DFT results

transition state of the gas-phase reaction MoCp2 + SiH3NHSiH3 → MoH(N(SiH3)2)Cp2, triplet path; second reactant: a molecular model of an imide bridge; surface modeled: silicon nitride | ωB97X-D3(BJ) | r(H–N) for the bond being broken 1.68 Å | H-N Mayer bond order (breaking bond) 0.10 | incipient Mo–H bond distance 1.68 Å | Mayer bond order of the incipient Mo···H bond 0.68 | incipient Mo–N bond distance 2.82 Å | Mayer bond order of the incipient Mo···N bond 0.23
saddle point on the gas-phase silylation path Zr(N(CH3)2)4 + SiH4 → Zr(N(CH3)2)3(SiH3) + HN(CH3)2, singlet path | ωB97X-D3(BJ) | incipient H–N bond distance 1.36 Å | Mayer bond order of the incipient H···N bond 0.30
product complex of the gas-phase protolysis Nb((CH3)3CN)(N(CH3)2)3 + HI → Nb((CH3)3CN)(N(CH3)2)2I + HN(CH3)2, singlet | ωB97X-D3(BJ) | r(H–N) for the bond made in the reaction 1.02 Å | Mayer bond order for the hydrogen–nitrogen bond established in the course of the reaction 0.93
addition channel of the gas-phase CrO2Cl2 + NH3 reaction leading to Cr(NH2O)(OH)Cl2 | ωB97X-D3(BJ) | product H-N distance for the bond that was broken 3.66 Å | Mayer's bond order for the ruptured hydrogen-nitrogen bond in the reaction product 0.00 | r(H–O) for the bond formed in the product 0.97 Å | Mayer bond order (MBO) of the newly formed H–O bond in the product 0.92 | r(N–O) for the bond formed in the product 1.39 Å | Mayer bond order (MBO) of the newly formed N–O bond in the product 0.97